First-principles data

## Pd-Au-Ag-Sn compound PdAuAgSn (R-3m)
r2SCAN results
calculated VBM–CBM gap: 0.00 eV

## MgZn2Te3 (Cm), +3% uniaxial strain along [100], other dimensions held
PBEsol0 results
calculated VBM–CBM gap: 2.59 eV

## LaYCuS4 (lanthanum yttrium copper sulfide) (I4mm), P = 20 GPa
LDA results
calculated VBM–CBM gap: 0.00 eV

## HfWO5 (hafnium tungsten oxide) (I4mm), P = 9 GPa
LAK results
calculated VBM–CBM gap: 2.33 eV

## Cu3ZnO4 (copper zinc oxide) (Pm-3m)
PBEsol results
calculated VBM–CBM gap: 0.00 eV

## Pb2SnTiO6 (lead tin titanium oxide) (P4/mmm)
r2SCAN results
calculated VBM–CBM gap: 2.21 eV

## Mo3TiS4Se4 (Pmm2)
r2SCAN results
calculated VBM–CBM gap: 0.00 eV

## In4TeSe2S (P3m1)
GW (G0W0 from PBE) results
calculated VBM–CBM gap: 0.79 eV

## Hf2NbTiO8 (hafnium niobium titanium oxide) (P-42m), biaxially strained by +1.5% in the (001) plane, cell otherwise fixed
LDA results
calculated VBM–CBM gap: 0.00 eV

## HfN (F-43m), +2% biaxial strain in the (110) plane
LAK results
calculated VBM–CBM gap: 0.00 eV
lab value: unstrained HfN (Fm-3m): band gap = 0 eV (a metal, no gap)

## AuInSi (I4mm)
revPBE results
calculated VBM–CBM gap: 0.00 eV

## SnO2 (tin oxide) (C2/m)
r2SCAN results
calculated VBM–CBM gap: 1.83 eV
lab value: SnO2 (P42/mnm): band gap = 3.6 eV (n-type)